Computed values

crystal	space group	system	theory	remark	result
tungstic oxide	Pm3̄m	+1.2% [111] uniaxial strain	DFT-PBEsol	without LO-TO splitting	top optical phonon 592 cm-1
hcp osmium	-	ε_biax = +3% in the (112̄0) plane, all other strains zero	DFT-PBE	-	lowest optical phonon at the zone centre (negative if imaginary) 143.2 cm⁻¹